Simulation summary

Calculations on p-type carriers in HO₂Tb (#11) with r2SCAN+SOC yield a Seebeck coefficient at 900 K and a carrier concentration of 1e+18 cm⁻³ of 757 μV/K, a Seebeck coefficient at 900 K and a carrier concentration of 1e+19 cm⁻³ of 559 μV/K, a Seebeck coefficient at 900 K and a carrier concentration of 1e+20 cm⁻³ of 363 μV/K and a Seebeck coefficient at 900 K and a carrier concentration of 1e+21 cm⁻³ of 185 μV/K.
Calculations on p-type carriers in Cl₄Cs₂I₂Pd (#139) with r2SCAN+SOC (remark: The undoped crystal's own electrons and holes change the coefficient by 10 μV/K or more up to 10¹⁸ per cm³ at 600 K and up to 10¹⁹ at 900 K, and the second set's often at heavier doping and lower temperature too. Those values, of which some even have their sign reversed, hang on the gap, and on giving electrons and holes the same relaxation time. r2SCAN usually makes a gap too narrow. HSE06 gives these bands a gap of 1.30 eV) yield a Seebeck coefficient at 900 K and a carrier concentration of 1e+18 cm⁻³ of -398 μV/K, a Seebeck coefficient at 900 K and a carrier concentration of 1e+19 cm⁻³ of 46 μV/K, a Seebeck coefficient at 900 K and a carrier concentration of 1e+20 cm⁻³ of 339 μV/K and a Seebeck coefficient at 900 K and a carrier concentration of 1e+21 cm⁻³ of 171 μV/K.
Calculations on negative charge carriers (e⁻) in BaS₄SrTi (#11) with r2SCAN+SOC yield a Seebeck coefficient at 900 K and a carrier concentration of 1e+18 cm⁻³ of -721 μV/K, a Seebeck coefficient at 900 K and a carrier concentration of 1e+19 cm⁻³ of -523 μV/K, a Seebeck coefficient at 900 K and a carrier concentration of 1e+20 cm⁻³ of -325 μV/K and a Seebeck coefficient at 900 K and a carrier concentration of 1e+21 cm⁻³ of -140 μV/K.
With r2SCAN+SOC, we obtain for negative charge carriers (e⁻) in Sn₃Sr₅ (#140) (remark: The undoped crystal's own electrons and holes change the coefficient by 10 μV/K or more up to 10²⁰ per cm³ at 300 K, up to 10²⁰ at 600 K and up to 10²⁰ at 900 K, and the second set's often at heavier doping and lower temperature too. Those values hang on the overlap, and on giving electrons and holes the same relaxation time. r2SCAN can close a real gap. HSE06 gives these bands no gap) a Seebeck coefficient at 900 K and a carrier concentration of 1e+18 cm⁻³ of -66 μV/K, a Seebeck coefficient at 900 K and a carrier concentration of 1e+19 cm⁻³ of -67 μV/K, a Seebeck coefficient at 900 K and a carrier concentration of 1e+20 cm⁻³ of -72 μV/K and a Seebeck coefficient at 900 K and a carrier concentration of 1e+21 cm⁻³ of -68 μV/K.